Simulation summary

crystal & symmetry & system & theory & remark & result \\
\hline
K2YO6I & Fm-3m & (110) surface, 5.8 Å film & r²SCAN+D3(BJ) & - & CBM depth below vacuum 3.1 eV \\
MnSnIn4S8 & R3m & - & DFT-PBEsol & not the ground state & N(E) within ~0.4 eV of E$_F$ 0.315 states/eV per atom; near-E$_F$ spin polarization -53.29 %; largest local spin magnetic moment μ$_{spin}$ 1.488 μB \\
hexagonal In$_3$RhCa$_2$ & P6$_3$/mmc & - & DFT-PBEsol & without LO-TO splitting & highest-frequency Γ mode without LO–TO splitting 221 1/cm \\
monoclinic Al$_3$In$_3$N$_5$P & Cm & neutral missing N atom ($\mathrm{v_{N}}$) (site 1 of 5), 36-atom simulation cell & DFT (r2SCAN) & doubtful: the moment doesn't fit the electron count, so bands are partly filled on this k-mesh & total spin magnetic moment of the cell 0.578 μB; largest local spin magnetic moment μ$_{spin}$ 0.037 μB \\
monoclinic NiV$_5$ & C2/m & Ta replacing vanadium ($\mathrm{Ta_{V}}$) (site 1 of 3), site fraction 1/20 & TM & doubtful: it includes the strain energy of another functional's geometry & substitutional energy 0.2 eV \\
orthorhombic Ga$_4$NP$_2$Sb & Pmm2 & neutral missing Sb atom ($\mathrm{v_{Sb}}$), supercell size: 32 atoms, reference: pure elements & WC & doubtful: it includes the strain energy of another functional's geometry & formation energy -0.3 eV \\
LaPd2GeSb & Cmme & Sn substituting for Ge, 1 in 6 & vdW-DF-C09 & - & N(E) within ~0.4 eV of E$_F$ 0.444 states/eV per atom \\
orthorhombic Al$_3$Ni$_3$Co$_2$ & Amm2 & - & DFT-PBEsol & - & mass density 6.933 g/cm^3; average nearest-neighbor distance 2.416 Å; lattice parameter a 3.733 Å; lattice parameter b 7.394 Å; unit-cell edge length c 6.506 Å; average distance d$_{avg}$ from Co to the 8 nearest atoms 2.470 Å \\
monoclinic Al$_9$TaTi$_2$ & C2/m & - & EAM (force field) & - & min. optical phonon freq. at Γ (imag. as negative) 23.21 1/cm \\
(001) monoclinic W$_2$TaZrC$_4$ surface & P2$_1$/m & 9.0-Å-thick slab & hybrid DFT (HSE06) & - & calculated energy gap 0.0 eV \\
(100) monoclinic Pt$_2$GeSi$_2$ surface & P2$_1$/m & 11.9-Å-thick slab & rev-vdW-DF2 & - & work function φ 4.8 eV \\
Sr2LuNbO6 & P21/c & (010) surface, 5.8 Å film & HISS & doubtful: it includes the strain energy of another functional's geometry & surface formation energy 1.1 J m⁻² \\
cubic FeCo$_2$Si & Fm-3m & Mn replacing Co ($\mathrm{Mn_{Co}}$), site fraction 1/16 & DFT (r2SCAN) & - & lattice parameter a 5.593 Å; ⟨d⟩ from the doped site to its 8 NNs 2.410 Å; volumetric strain based on volume per atom -0.352 % \\
Sr6MgAg & - & (100) film, about 9 Å thick ({110} on the underlying tetragonal axes), with Zn for the outermost Mg & hybrid DFT (HSE06) & - & N(E) within ~0.2 eV of E$_F$ 0.930 states/eV per atom \\
orthorhombic SnAl$_2$Sr$_3$Ge & Imm2 & neutral missing Ge atom ($\mathrm{v_{Ge}}$), supercell size: 35 atoms, reference: pure elements & PET-OMat-S (machine-learned potential) & - & formation energy 2.3 eV \\
trigonal Hf$_6$Si$_2$P & P31m & - & DFT (r2SCAN) & - & N(E) within ~0.4 eV of E$_F$ 0.325 states/eV per atom \\